Task: estimate the HSE06 result for a Cl dopant on a N site (Cl_N) in Si2ON2 (No. 36).
Answer: nearest-neighbor Cl-Si distance (charge state +2) 2.12 angstrom, Δr(Cl) from the lattice site, q = +2 0.57 angstrom, nearest-neighbor Cl-Si distance (charge state 0) 2.10 angstrom, Δr(Cl) from the lattice site, q = 0 2.09 angstrom, nearest-neighbor Cl-Si distance (charge state -1) 2.40 angstrom and Δr(Cl) from the lattice site, q = -1 2.10 angstrom

Q: What does r2SCAN give for substitutional Cl (Cl_Si) in Si?
A: The nearest-neighbor Cl-Si distance (charge state 0) is 2.34 angstrom and the Δr(Cl) from the lattice site, q = 0 is 0.60 angstrom.